## Ga1 In1 O4 Sr1 (space group Imma, no. 74)
N12 results
remark: doubtful: it includes the strain energy of another functional's geometry
formation energy: -1.97 eV/atom

## Al1 Ga4 In1 N6 (space group Cmmm, no. 65), uniaxially strained by -0.8% along [001]
GLLB-SC results
computed direct gap Eg,dir: 2.290 eV

## Ga1 O4 Sb1 (space group Pnc2, no. 30)
PBEsol results
remark: doubtful
harmonic mean of the directional hole effective masses: 2.644 mₑ

## F6 Mg1 Sr1 Zn1 (space group P312, no. 149), biaxially strained by -1% in the (0001) plane
PBEsol results
volume per atom: 13.8 Å^3/atom